First-principles data

formula & system & theory & remark & base-10 logarithm of the per-site net rate in s⁻¹ at 150 °C, assuming no competing reactions & base-10 logarithm of the per-site net rate in s⁻¹ at 250 °C, assuming no competing reactions & base-10 logarithm of the per-site net rate in s⁻¹ at 350 °C, assuming no competing reactions \\
\hline
methyl-functionalized amorphous SiO$_2$ (model of SiOCH) with 2.8 Si-CH$_3$/nm² and 1.4 OH/nm² & reaction Ru(chd)(CO)3 → Ru(chd)(CO)2* + CO (Ru(chd)(CO)3 = tricarbonyl(1,3-cyclohexadiene)ruthenium) at a full inhibitor layer of bis(dimethylamino)dimethylsilane (bound by SiMe2(NMe2)2 + H* → SiC4H12N* + C2H7N; 0.7 per nm²), 1.45 nm² periodic slab, gas held at 10 Pa & transition-state theory on r2SCAN+rVV10 & not checked against measurements; a spectator ligand has slipped on or left its metal; from a constrained structure, not a true saddle; one patch of a glass that a learned potential made; the constraint may raise the top; the slab may have a lower form; the true top may be higher; with estimated vibrations & -23.0 & -18.9 & -16.1 \\